Task: estimate the PET-OMat-S (machine-learned potential) result for MgYFe<sub>4</sub> (F-43m) (remark: without LO-TO splitting).
Answer: highest-frequency Γ mode without LO–TO splitting 267 cm⁻¹

Q: What does r²SCAN give for Al<sub>2</sub>S<sub>3</sub> (Imm2) (remark: without LO-TO splitting)?
A: The highest-frequency Γ mode without LO–TO splitting is 509 cm⁻¹.

Task: estimate the r²SCAN+rVV10 result for SnCl<sub>2</sub> (C2/m) (+2.4% biaxial strain parallel to (100), zero out-of-plane strain) (remark: without LO-TO splitting).
Answer: highest-frequency Γ mode without LO–TO splitting 242 cm⁻¹

Q: What does PET-OMAD-S (machine-learned potential) give for Ga<sub>5</sub>PN<sub>2</sub>Sb<sub>2</sub> (R3m) (remark: without LO-TO splitting)?
A: The highest-frequency Γ mode without LO–TO splitting is 584 cm⁻¹.